Calculated properties

a-InGaZnO4 cooled at a rate of 3 × 10¹² K/s, O atom (bonded to 1 In, 1 Ga and 2 Zn; to 1 In and 2 Zn without the defect; 3.60 Å from the defect) at interstitial H (charge +1; as a hydroxyl; nearest metals Ga at 2.3 Å, Ga at 2.7 Å, In at 2.8 Å, Zn at 2.9 Å and In at 3.0 Å) by DFT-r2SCAN (remark: such values missed their lab check; a learned potential made the glass; includes a lasting rearrangement of the glass) → electric quadrupole coupling constant C_Q of the O-17 nucleus 2.24 MHz, quadrupole asymmetry parameter η 0.10
amorphous mixed oxide of indium, gallium and zinc in the atomic proportions 2:1:1, O atom (bonded to 1 In and 2 Ga at 1.83 to 2.13 Å), defect-free, quenched sample 6 by DFT-r2SCAN (remark: such values missed their lab check; a learned potential made the glass) → electric quadrupole coupling constant C_Q of the O-17 nucleus 5.20 MHz, quadrupole asymmetry parameter η 0.54
amorphous GaZnO_x (Ga/Zn = 1/2), O atom (bonded to 1 Ga and 3 Zn; 3.90 Å from the defect) at interstitial H (charge +1; as a hydroxyl; nearest metals Ga at 2.4 Å, Zn at 2.5 Å, Zn at 2.5 Å, Zn at 2.6 Å and Zn at 2.8 Å) by LAK on r2SCAN geometries (remark: such values missed their lab check; a learned potential made the glass; includes a lasting rearrangement of the glass; the sign means little, as η is near 1) → electric quadrupole coupling constant C_Q of the O-17 nucleus 3.28 MHz
amorphous mixed oxide of indium, gallium and zinc in the atomic proportions 1:3:2, O atom (bonded to 3 Ga and 1 Zn; 2.79 Å from the defect) at an O vacancy holding two H (charge 0; as two H on metals; the missing O was bonded to 1 Ga and 3 Zn; nearest metals Ga at 1.8 Å, Zn at 2.0 Å, Zn at 2.2 Å, Zn at 2.2 Å and Ga at 3.0 Å) by DFT-r2SCAN (remark: such values missed their lab check; a learned potential made the glass) → electric quadrupole coupling constant C_Q of the O-17 nucleus -2.21 MHz, quadrupole asymmetry parameter η 0.72
amorphous InZnO_x (In/Zn = 1/1), O atom (bonded to 2 In and 2 Zn at 1.94 to 2.18 Å) (the higher in coupling of 2 such), defect-free, quenched sample 2 by LAK on r2SCAN geometries (remark: such values missed their lab check; a learned potential made the glass) → electric quadrupole coupling constant C_Q of the O-17 nucleus 2.62 MHz
amorphous InGaO_x (In/Ga = 1/1), O atom (bonded to 3 Ga at 1.86 to 1.97 Å), defect-free, quenched sample 2 by r2SCAN with semicore states (remark: such values missed their lab check; a learned potential made the glass) → electric quadrupole coupling constant C_Q of the O-17 nucleus 4.95 MHz
amorphous mixed oxide of indium, gallium and zinc in the atomic proportions 2:2:1, O atom (bonded to 2 In, 1 Ga and 1 Zn; 3.18 Å from the defect) at interstitial H (charge +1; as a hydroxyl; nearest metals In at 2.3 Å, Ga at 2.6 Å, In at 2.6 Å, In at 2.7 Å and Ga at 2.9 Å) by HSE06 on r2SCAN geometries (remark: such values missed their lab check; a learned potential made the glass) → electric quadrupole coupling constant C_Q of the O-17 nucleus 2.51 MHz
amorphous mixed oxide of indium, gallium and zinc in the atomic proportions 3:1:2, O atom (bonded to 3 In and 1 Zn at 2.09 to 2.16 Å), defect-free, quenched sample 7 by LAK on r2SCAN geometries (remark: such values missed their lab check; a learned potential made the glass) → electric quadrupole coupling constant C_Q of the O-17 nucleus 2.76 MHz
amorphous In-Ga-Zn oxide (In:Ga:Zn = 1:1:4), O atom (bonded to 1 Ga and 3 Zn at 1.87 to 2.04 Å), defect-free, quenched sample 3 by LAK on r2SCAN geometries (remark: such values missed their lab check; a learned potential made the glass) → electric quadrupole coupling constant C_Q of the O-17 nucleus 2.33 MHz
amorphous mixed oxide of indium, gallium and zinc in the atomic proportions 3:1:1, O atom (neighbours In at 2.09 Å (which has 5 O), In at 2.17 Å (5 O), In at 2.19 Å (5 O); 2.44 Å from the defect) at an O vacancy (charge +2; the missing O was bonded to 4 In; nearest metals In at 2.3 Å, In at 2.4 Å, In at 2.5 Å, In at 2.6 Å and In at 3.6 Å) by HSE06 on r2SCAN geometries (remark: such values missed their lab check; a learned potential made the glass) → electric quadrupole coupling constant C_Q of the O-17 nucleus 7.18 MHz, quadrupole asymmetry parameter η 0.09
amorphous In-Zn oxide (In:Zn = 1:3), O atom (bonded to 1 In and 3 Zn at 1.95 to 2.08 Å), defect-free, quenched sample 3 by HSE06 on r2SCAN geometries (remark: such values missed their lab check; a learned potential made the glass) → electric quadrupole coupling constant C_Q of the O-17 nucleus 2.09 MHz
amorphous InGaO_x (In/Ga = 1/2), O atom (bonded to 4 In; 3.63 Å from the defect) at interstitial H (charge -1; as H on metal; nearest metals Ga at 1.5 Å, Ga at 2.1 Å, In at 2.8 Å, Ga at 2.8 Å and In at 2.9 Å) by HSE06 on r2SCAN geometries (remark: such values missed their lab check; a learned potential made the glass; usually not the lowest form at this charge) → electric quadrupole coupling constant C_Q of the O-17 nucleus 2.71 MHz